DFT results

GGA-PBEsol predicts that a (010)-oriented surface of scandium silver tin sulfide Sc2Ag2SnS6 (C2/m, monoclinic) (16.7 Å thick) has a specific surface energy of 0.87 J/m².